DSH predicts that SrP4 [P2_1/c] has a calculated largest Eg near the Fermi energy of 1.010 eV and a calculated energy gap between occupied and unoccupied states of 1.010 eV.